Calculated properties

Crystal & Space group & Case & Theory & Remark & Result \\
\hline
amorphous Ga-Zn oxide (Ga:Zn = 2:1) & - & O atom (bonded to 2 Ga and 1 Zn at 1.81 to 1.95 Å) (the lower in coupling of 2 such), defect-free, quenched sample 7 & HSE06 on r2SCAN geometries & such values missed their lab check; a learned potential made the glass & ¹⁷O quadrupole coupling constant (C_Q) 4.92 MHz \\
amorphous indium gallium zinc oxide with an atomic ratio of In:Ga:Zn = 4:1:1 & - & In atom (bonded to 5 O at 2.06 to 2.23 Å), melt-quench model no. 7, without defects & HSE06 on r2SCAN geometries & such values missed their lab check, which had only other elements; a learned potential made the glass & ¹¹⁵In quadrupole coupling C_Q (eQV_zz/h) 199 MHz \\
cubic elemental silicon (Si) & Fd$\bar{3}$m & undissociated screw dislocation with interstitial Mo at its core,, Burgers vector 1/2⟨110⟩, line along ⟨110⟩, core structure: glide set, reconstructed with a double period, one defect per 15.4 Å of line & DFT (r2SCAN) & this method missed its lab check & binding energy to the dislocation (positive = attractive) at a Fermi level 0.21 eV above the VBM 0.70 eV; binding energy to the dislocation (positive = attractive) at a Fermi level 0.57 eV above the VBM 0.70 eV \\
aqueous cleavage of the Si-O bond of Si(OH)2-O in the ring Si(OH)2O(SiH2O)3 (a cluster model of SiO2) by F⁻ with NH4⁺ & - & with 3 extra water molecules treated explicitly, 1 mol L⁻¹ preassembled etchant, via an associative pathway & PBE0-D3(BJ)/SMD//B3LYP-D4 & this method missed its lab check & relative Gibbs energy of the pre-reactive complex (25 °C, separated reactants as zero) 8.5 kJ mol⁻¹; Gibbs free energy of the first transition state (Si-F bond formation) relative to the separated reactants at 25 °C 41.4 kJ mol⁻¹; G$_{rel}$ of the intermediate (adduct, 25 °C, separated reactants as reference) 27.0 kJ mol⁻¹; Gibbs energy at 25 °C of the second transition state, where the silicon–oxygen bond breaks, referenced to infinitely separated reactants 60.7 kJ mol⁻¹; product-complex free energy at 25 °C, referenced to the free reactants 21.8 kJ mol⁻¹ \\
bare, unpassivated (0001) surface of the α polymorph of Al$_2$O$_3$ & - & surface Al atom (bonded to 5 O; 1.5 Å below the adsorbate-free surface's top heavy atom) beside intact adsorbed dicobalt hexacarbonyl tert-butylacetylene, adsorbed at an areal density of 0.73/nm² & r2SCAN ΔSCF on r2SCAN+rVV10 geometries & its lab check passed, but had no case like this; its calibration, in a metal, may not carry over; a bond of the surface opens & Al 2p3/2 core ionization energy (relative to the vacuum level of the surface with no adsorbate, calibrated using one experimental peak) 78.77 eV \\
the reaction SiF2CH3* → CH3* + SiF2* on Si-terminated ZrSi2(021) (axes c < a < b) & - & - & r2SCAN+rVV10//rev-vdW-DF2 & not checked against measurements & surface reaction energy ΔE, each adsorbate in its own cell -0.26 eV \\
product complex (PC) for the abstraction Si(OCH$_3$)$_4$(g) + O(g) → Si(OCH$_2$)(OCH$_3$)$_3$(g) + OH(g) & - & 2S+1 = 3 & ωB97X-D3(BJ) & - & entropy change from the isolated reactants at 298 K and 1 bar -88.4 J/(mol K); Hirshfeld charge of the first reactant fragment 0.19 e; fragment spin population of reactant 1 1.02 \\
orthorhombic germanium(II) selenide & - & palladium substitutional on germanium & DD-RSH-CAM & a further charge may be stable & maximum stable charge state 0.00 e; lowest value of q among the stable charge states -2 e \\
baddeleyite-type hafnium(IV) oxide & - & defect pair of a niobium substitutional on hafnium and a silicon substitutional on hafnium, charge +1, atom: Si with 4 O at 1.64 to 1.72 Å, part of the defect & PBEsol ΔSCF on r2SCAN geometries & such values missed their lab check; the frozen core may make Si's shifts 10 to 20% too large & Si 2p core-level shift with respect to Si_Hf in the 0 charge state 0.13 eV \\
amorphous In-Ga-Zn oxide (In:Ga:Zn = 2:1:2) & - & O atom (bonded to 1 In, 1 Ga and 1 Zn at 1.83 to 2.11 Å), defect-free, quenched sample 6 & HSE06 on r2SCAN geometries & such values missed their lab check; a learned potential made the glass & ¹⁷O quadrupole coupling constant (C_Q) 4.73 MHz \\
clean Ge(100)-p(2×2) buckled-dimer surface after addition of 0.8 O atoms per nm² & - & recoil ejection of GeO from the surface, GeO with its shared ligands kicked outward normal to the surface, its Ge bonded to 2 surface Ge atoms and its O atoms making 1 bonds to surface Ge, Ge 0.07 Å under the uppermost atom, 1.28 nm², 0 K, one run at 5.461 eV recoil & r2SCAN molecular dynamics & - & upward displacement of the GeO after 15.89 fs 0.520 angstrom; upward displacement of the GeO after 36.34 fs 1.05 angstrom; upward displacement of the GeO after 63.34 fs 1.55 angstrom; upward displacement of the GeO after 90.34 fs 2.03 angstrom; upward displacement of the GeO after 117.34 fs 2.51 angstrom; upward displacement of the GeO after 156.34 fs 3.03 angstrom \\
polar Pca2₁ phase of ZrO$_2$ doped with N on 3.12% of anion sites and compensated by vacancies on 1.56% of O sites & - & (001) film at -2% biaxial strain (Zr$_{32}$O$_{61}$N$_2$ cell), homogeneous polar-to-reversed-polar path via tetragonal symmetry & r2SCAN+rVV10 & not checked against measurements & switching barrier E$_b$ 33.9 meV per formula unit; reaction energy of polarization switching, E$_{final}$ − E$_{initial}$, without dopant rearrangement 14.5 meV per formula unit; P$_s$ along c (ΔP/2) 55.1 μC/cm2 \\
hydrogenated amorphous silicon carbonitride (SiCN:H) with 21% H (modelled as Si46N32C26H28) & - & reaction Si-H + HCl → Si-Cl + H2 of one molecule with one Si-H bond, mean over 3 typical bonds & r2SCAN+rVV10 & barely checked against measurements; the glass is a bond-switching model; this glass's gap and easiest reactions may be those of defects; probably about 0.2 eV too low, to judge by coupled cluster on molecules; many such bonds gave no path & TS energy (relative to the isolated molecule and bare glass) 1.13 eV; reaction barrier measured from the molecule's most stable state beside the bond 0.84 eV \\
InAl3P4 & P-43m & O on P's site, an ordered alloy & DD-RSH-CAM & this method missed its lab check & maximum stable charge state 1 e; lowest value of q among the stable charge states -1 e \\
transition state of the gas-phase ligand exchange Cu(acac)2 + Al(C2H5)3 → Cu(C2H5)(acac) + Al(C2H5)2(acac) & - & doublet path, step 1 of 2; acac: acetylacetonate & ωB97X-D3(BJ) & - & Al-O bond distance (bond that forms during the reaction) 2.01 angstrom; Mayer bond order for the aluminum–oxygen bond established in the course of the reaction 0.38 \\
(0001) face of hexagonal-phase La$_2$O$_3$ after hydroxylation, with OH at an areal density of 10.0 nm⁻² & - & adsorbed product of the step O-H* + InMe3 → O-InMe2* + CH4, adsorbed at an areal density of 0.83/nm² & r2SCAN on r2SCAN+rVV10 geometries & one of several forms of this termination; the surface is metastable, as it has a lower form; the product may have lower forms & E$_{vac}$(with adsorbate) − E$_{vac}$(without adsorbate) 0.19 eV \\
HCOOH* → CHOH* + O* on acac-precovered Rh(111) (1.3 acac/nm²) & - & 1.57 nm² cell, acac: acetylacetonate & optB88-vdW//rev-vdW-DF2 & the same calculation in rev-vdW-DF2 missed its lab check on clean surfaces' barriers; the barrier may be too high, as the path starts above the reactants' lowest state; any barrier to entering the layer is left out & transition-state energy referenced to the vapour-phase reactant 0.16 eV \\
gaseous GaBrI & - & name: bromoiodogallium & G0W0@ωB97X-D3(BJ)//ωB97X-D3(BJ) & not checked against measurements & binding energy of occupied level 1, counted from the highest, with levels of like energy grouped 8.6 eV; binding energy of occupied level 2, counted from the highest, with levels of like energy grouped 10.1 eV; binding energy of occupied level 3, counted from the highest, with levels of like energy grouped 10.3 eV; binding energy of occupied level 4, counted from the highest, with levels of like energy grouped 11.1 eV; binding energy of occupied level 5, counted from the highest, with levels of like energy grouped 11.3 eV; binding energy of occupied level 6, counted from the highest, with levels of like energy grouped 11.4 eV \\
amorphous Ga-Zn mixed oxide with a molar Ga-to-Zn ratio of 5:1 & - & Zn atom (bonded to 4 O; 3.04 Å from the defect) at interstitial H (charge +1; as a hydroxyl; nearest metals Ga at 2.4 Å, Ga at 2.5 Å, Ga at 2.5 Å, Zn at 3.0 Å and Ga at 3.1 Å) & LAK on r2SCAN geometries & such values missed their lab check; a learned potential made the glass & ⁶⁷Zn quadrupolar coupling constant C_Q 16.3 MHz \\
amorphous indium gallium zinc oxide with an atomic ratio of In:Ga:Zn = 2:1:3 & - & O atom (of a hydroxyl; neighbours Zn at 2.02 Å (which has 5 O), In at 2.17 Å (6 O), Zn at 2.18 Å (5 O); H at 0.981 Å; 0.98 Å from the defect) at interstitial H (charge +1; as a hydroxyl; nearest metals Zn at 2.4 Å, Ga at 2.4 Å, In at 2.4 Å, Zn at 2.6 Å and In at 2.7 Å), broadened by 1 eV, energy scale aligned to the experimental peak of ZnO & LAK with a full core hole on r2SCAN geometries & not checked against measurements; a learned potential made the glass; includes a lasting rearrangement of the glass & σ$_{abs}$ at the only O K-edge peak 1.43 Mb \\
HfZrO4 & Pc & Al on Zr's site next to N on O's site, polar orthorhombic phase, Hf and Zr in alternate (001) planes, charge +1, spin 1/2, on the O site with 1 Hf and 2 Zr at a mean 2.11 Å, about C1 symmetry, nucleus: Al with 4 O at 1.81 to 2.01 Å and 1 N at 1.93 Å, part of the defect, 1.93 Å from the atom with the most spin & hybrid DFT (HSE06) & the isotropic part lacks core polarization & ²⁷Al principal hyperfine constant A$_{ii}$ (smallest in magnitude) -31.9 MHz; intermediate-magnitude principal component of A(²⁷Al) -33.5 MHz; principal ²⁷Al hyperfine coupling of largest magnitude -34.5 MHz \\
α-cristobalite SiO2(101) with 4.9 single silanols per nm² & - & reaction O-SiH2(NHtBu)* + OH → O-SiH2(OH)* + NHtBu (ligand's substitution by a radical; following O-H* + SiH2(NHtBu)2 → O-SiH2(NHtBu)* + tBuNH2; the grafted Si is bonded to one O of the surface), 1.63 nm² cell & ωB97M-V//r2SCAN+rVV10 & not checked against measurements & reaction energy with both reactants and products at infinite separation -0.65 eV; E$_{rxn}$ at the most stable site found (separated products vs. separated reactants) -1.04 eV; reaction energy from separated reactants to adsorbed products, before desorption -1.51 eV; E$_{des}$ of the gaseous product 0.87 eV \\
InAlP2 (P-4m2) with O on 1.56% of the P sites (3.4×10²⁰ cm⁻³) & - & ordered alloy, periodic array of neutral dopants, at the undoped r2SCAN lattice, no spin-orbit coupling & DFT (r2SCAN) & not checked against measurements & CBM weight on O 0.3 %; conduction band edge spin splitting (minority minus majority) 0.005 eV \\
Sc/1T-HfS$_2$ monolayer with one upper-face S monovacancy (one Sc atom, no substrate) & - & at its adsorption site for approach from above & r2SCAN+rVV10 & the spin state depends on the k-mesh & Hirshfeld spin moment of Sc 0.51 μ_B; total spin moment M$_{tot}$ 1 μ_B \\
hydroxylated MgO(111), with 13.1 bridging OH per nm² & - & reaction O-H* + Si2Cl6 → O-Si(SiCl3)Cl2* + HCl (first ligand exchange; SiCl3 = trichlorosilyl), 0.91 nm² surface cell & r2SCAN+rVV10 & includes a rearrangement of the surface; that state lies past the path's highest saddle & zero-point energy correction to the adsorption energy before reaction 0.04 eV \\
zinc-blende SiGe & F-43m & B on Ge's site next to Sb on Si's site, an ordered alloy, charge 0, C3v symmetry, local vibrational mode: the 3rd highest of 3, 2-fold degenerate, in a phonon gap & DFT (r2SCAN) & - & fraction of the mode's kinetic energy on a Si atom 2.09 Å from the defect's B atom (largest fraction among 3 such atoms) 0.17; fraction of the mode's kinetic energy on a Si atom 2.09 Å from the defect's B atom (2nd largest fraction among 3 such atoms) 0.17; mode KE fraction on one Si at 2.09 Å from defect B (3rd highest of 3 values) 0.17; fraction of the mode's kinetic energy localized on the defect's B atom 0.12; fraction of the mode's kinetic energy on a nearby Ge atom (largest contribution among 3 such atoms) 0.04; squared amplitude of the normalised mass-weighted eigenvector on a nearby Ge atom (2nd largest value among 3 such atoms) 0.04 \\
the reactant complex of the gas-phase abstraction Ta(CH3O)5 + CH3 → Ta(CH3O)4(HCHO) + CH4 & - & doublet & PBE0-D3(BJ)//ωB97X-D3(BJ) & not checked against measurements & relative enthalpy ΔH at 298 K (isolated reactants taken as zero) -7.0 kJ mol⁻¹ \\
an SnS-type monolayer of SnS & - & at -2% strain along the armchair axis with the other axis held, in a form that is relaxed from a start with the two planes slid opposite ways, and the metals close together between the chalcogens, on the polar form's lattice & DFT (r2SCAN) & not checked against measurements & total-energy difference E − E(polar) 371.76 meV per 4-atom cell \\
reactant complex (RC) for MoI$_4$ + HN(CH$_3$)$_2$ → Mo(N(CH$_3$)$_2$)I3 + HI (protolysis, gas phase) & - & 2S+1 = 3 & ωB97X-D3(BJ) & - & molybdenum–iodine distance for the bond that the reaction cleaves 2.57 angstrom; MBO of the Mo–I bond that breaks in the reaction 1.19; hydrogen–nitrogen distance for the bond that the reaction cleaves 1.02 angstrom; MBO of the H–N bond that breaks in the reaction 0.94; Mo-N bond distance (bond that forms during the reaction) 2.33 angstrom; Mayer bond order for the molybdenum–nitrogen bond established in the course of the reaction 0.39 \\
protolytic elimination of HF from W(NH$_2$)F$_5$ + NH$_3$ to form W(NH$_2$)$_2$F$_4$ in the gas phase & - & - & transition-state theory with Eckart tunneling on CCSD(T)//ωB97X-D3(BJ) (ωB97X-V for some structures) & the same calculation in ωB97M-V missed its lab check on rates; its basis overbinds saddles with such heavy atoms, so the barrier is probably too low & log10 of the high-pressure-limit rate constant (cm³ molecule⁻¹ s⁻¹) at 100 °C -22.6; log10 of the high-pressure-limit rate constant (cm³ molecule⁻¹ s⁻¹) at 200 °C -20.8; log10 of the high-pressure-limit rate constant (cm³ molecule⁻¹ s⁻¹) at 300 °C -19.6; log10 of the high-pressure-limit rate constant (cm³ molecule⁻¹ s⁻¹) at 400 °C -18.7 \\
gas-phase dissociative ionization e⁻ + WHEt5 → WEt5⁺ + H + 2 e⁻ & - & - & B2GP-PLYP-D3(BJ)//ωB97X-D3(BJ) & not checked against measurements & thermochemical threshold E$_{th}$(0 K) 8.00 eV \\
baddeleyite (zirconium(IV) oxide) & - & fluorine substitutional on oxygen, three-coordinate oxygen site, charge state +1, defect density 1 × 10^20 cm^-3, without electron-phonon scattering, unit cell with a < b < c & HSE06 (partly with r2SCAN force constants) + T-matrix and Boltzmann transport & the same calculation in r2SCAN missed its lab check on dopants that give free carriers; the defect's scattering is probably a little low; the host's anharmonic force constants fit less well than usual & lattice contribution to the thermal conductivity along [010] at room temperature 11.3 W/m-K \\